Computed values

compound	case	functional	remark	result
the gas-phase reaction Al(CH3CH(CH2)CH3)2(Me-amd) → Al(CH3NC(CH2)NCH3)(CH3CH(CH2)CH3) + CH3CH(CH3)CH3	Me-amd: N,N'-dimethylacetamidinate	r2SCAN+rVV10//PBE0-D3(BJ)	the same calculation in ωB97M-V missed its lab check on main-group barriers	enthalpy of activation at 298 K for a single step 228.4 kJ mol⁻¹
gas-phase reaction Zn(NiPr2)2 → Zn(NHiPr)(NiPr2) + propene	-	PBE0-D3(BJ)	not checked against measurements	ΔH‡ (298 K), one step 249.9 kJ mol⁻¹; entropy of activation at 298 K and 1 bar (one step) 5 J/(mol K)
the gas-phase reaction AlH(CH3)2 → AlH(CH2) + CH4	-	r2SCAN-D4//PBE0-D3(BJ)	the same calculation in ωB97M-V missed its lab check on main-group barriers	enthalpy of activation at 298 K for a single step 301.2 kJ mol⁻¹
the gas-phase reaction Al(N(CH3)2)2(iPr-amd) → Al(CH3CH(CH2)NC(CH3)NCH(CH3)CH3)(N(CH3)2) + HN(CH3)2	iPr-amd: N,N'-diisopropylacetamidinate	r2SCAN-D4//PBE0-D3(BJ)	the same calculation in ωB97M-V missed its lab check on main-group barriers; the saddle lies below the separated products	enthalpy of activation at 298 K for a single step 203.5 kJ mol⁻¹
gas-phase reaction SiH3(NMe2) → SiH4 + MeN=CH2	-	PBE0-D3(BJ)	not checked against measurements	ΔH‡ (298 K), one step 315.6 kJ mol⁻¹; entropy of activation at 298 K and 1 bar (one step) -3 J/(mol K)
gas-phase reaction GeMe3(tBu) → GeHMe3 + Me2C=CH2	-	CCSD(T)//PBE0-D3(BJ)	not checked against measurements	ΔH‡ (298 K), one step 403.7 kJ mol⁻¹
gas-phase reaction Ir(Me-amd)(chd) + H2 → IrH(chd) + HMe-amd	Me-amd: N,N'-dimethylacetamidinato, chd: 1,3-cyclohexadiene	PBE0-D3(BJ)	not checked against measurements; the saddle lies below the separated products; oxidative addition wasn't searched	single-step enthalpy barrier at 298 K from separated reactants 42.1 kJ mol⁻¹; ΔS^‡ of the elementary step at 298 K and 1 bar, vs. separated reactants -128 J/(mol K)
gas-phase reaction IrCp(C2H4)2 + NH3 → Ir(NH2)(C2H4)2 + CpH	-	ωB97M-V//PBE0-D3(BJ)	not checked against measurements; the saddle lies below the separated products; the barrier from the reactants' complex may be much higher	single-step enthalpy barrier at 298 K from separated reactants 165.8 kJ mol⁻¹; Δ‡G (one step, 298 K, 1 bar, from separated reactants) 216 kJ mol⁻¹; Δ‡G (one step, 500 K, 1 bar, from separated reactants) 250 kJ mol⁻¹; Δ‡G (one step, 700 K, 1 bar, from separated reactants) 284 kJ mol⁻¹
oxidative addition Co(CO)₃(g) + H₂O(g) → CoH(OH)(CO)₃(g)	-	PBE0-D3(BJ)//ωB97X-D3(BJ)	the same calculation in ωB97M-V missed its lab check on activation energies	H(TS) − H(separated reactants) at 298 K on the doublet (S = 1/2) surface 101.7 kJ mol⁻¹
exchange reaction BCl₃(g) + SiH₂Cl₂(g) → BHCl₂(g) + SiHCl₃(g)	-	ωB97M-V//ωB97X-D3(BJ)	not checked against measurements	298 K activation enthalpy for the singlet channel measured from the separated-reactant asymptote 93.4 kJ mol⁻¹
gas-phase reaction W(NEtMe)5 → WH(NEtMe)4 + MeN=CHMe	-	PBE0-D3(BJ)	not checked against measurements	ΔH‡ (298 K), one step 119.0 kJ mol⁻¹; entropy of activation at 298 K and 1 bar (one step) -15 J/(mol K)
gas-phase reaction ZrCp(NMe2)3 → ZrCpH(NMe2)2 + MeN=CH2	-	ωB97M-V//PBE0-D3(BJ)	not checked against measurements	ΔH‡ (298 K), one step 181.8 kJ mol⁻¹; single-step Gibbs free energy barrier at 298 K and 1 bar 187 kJ mol⁻¹; single-step Gibbs free energy barrier at 500 K and 1 bar 189 kJ mol⁻¹; single-step Gibbs free energy barrier at 700 K and 1 bar 192 kJ mol⁻¹
gas-phase reaction Rh(cod)Cp → Rh(cyclo[CH2CH2CHCHCH2CHCHCH]) + CpH	cod: 1,5-cyclooctadiene	r2SCAN+rVV10//PBE0-D3(BJ)	the same calculation in ωB97M-V missed its lab check on main-group barriers; the saddle lies below the separated products	enthalpy of activation at 298 K for a single step 311.8 kJ mol⁻¹
gas-phase reaction VOCl3 + H2O → VOCl2(OH) + HCl	-	ωB97M(2)//PBE0-D3(BJ)	not checked against measurements; the barrier from the reactants' complex may be much higher	single-step enthalpy barrier at 298 K from separated reactants 61.1 kJ mol⁻¹
gas-phase reaction BiH2(NEt2) → BiH + HNEt2	-	r2SCAN-D4//PBE0-D3(BJ)	not checked against measurements; the products need a change of spin	ΔH‡ (298 K), one step 118.4 kJ mol⁻¹
gas-phase reaction Al(N(CH3)2)2(dmap) → Al(CH3N(CH2)CH2CH(CH3)O)(N(CH3)2) + HN(CH3)2	dmap: 1-dimethylamino-2-propoxide	RPBE//PBE0-D3(BJ)	the same calculation in ωB97M-V missed its lab check on main-group barriers	enthalpy of activation at 298 K for a single step 152.0 kJ mol⁻¹
gas-phase reaction Te(SiMe3)2 + NH3 → Te(SiMe3)(NH2) + SiHMe3	-	ωB97M-V//PBE0-D3(BJ)	not checked against measurements; the barrier from the reactants' complex may be much higher	single-step enthalpy barrier at 298 K from separated reactants 319.2 kJ mol⁻¹; Δ‡G (one step, 298 K, 1 bar, from separated reactants) 357 kJ mol⁻¹; Δ‡G (one step, 500 K, 1 bar, from separated reactants) 385 kJ mol⁻¹; Δ‡G (one step, 700 K, 1 bar, from separated reactants) 413 kJ mol⁻¹
gas-phase reaction SiH2Cl2 → SiCl2 + H2	-	RPBE//PBE0-D3(BJ)	the same calculation in ωB97M-V missed its lab check on main-group barriers	enthalpy of activation at 298 K for a single step 271.7 kJ mol⁻¹
gas-phase reaction Hf(vinyl)4 → HfH(vinyl)3 + C2H2	-	r2SCAN-D4//ωB97M-V	not checked against measurements; the saddle lies below the separated products	ΔH‡ (298 K), one step 174.0 kJ mol⁻¹
the gas-phase reaction SiMe(NMe2)3 + H2O → SiMe(NMe2)2(OH) + HNMe2	-	CCSD(T)//PBE0-D3(BJ)	not checked against measurements; the barrier from the reactants' complex may be much higher	single-step enthalpy barrier at 298 K from separated reactants 93.1 kJ mol⁻¹
reaction BBr₃(g) + SiH₄(g) → BBr₂SiH₃(g) + HBr(g)	-	ωB97M-V//ωB97X-D3(BJ)	not checked against measurements	298 K activation enthalpy for the singlet channel measured from the separated-reactant asymptote 154.8 kJ mol⁻¹
gas-phase oxidative addition MoHCp(CO)2 + NH3 → MoH2(NH2)Cp(CO)2	-	ωB97M-V//ωB97X-D3(BJ)	this method missed its lab check on activation energies	298 K activation enthalpy for the singlet channel measured from the separated-reactant asymptote 26.9 kJ mol⁻¹
protolytic elimination of HBr from MoO₂Br₂ + HCl to form MoO₂BrCl in the gas phase	-	PW6B95-D3(BJ)//ωB97X-D3(BJ)	the same calculation in ωB97M-V missed its lab check on activation energies	298 K activation enthalpy for the singlet channel measured from the separated-reactant asymptote 54.7 kJ mol⁻¹
gas-phase reaction between WO₂Cl₂ and Si₂H₆ yielding the addition product W(SiH₃O)₂Cl₂	-	r2SCAN-D4//ωB97X-D3(BJ)	not checked against measurements; spin-contaminated; strong spin-orbit coupling is left out	298 K activation enthalpy for the singlet channel measured from the separated-reactant asymptote 177.8 kJ mol⁻¹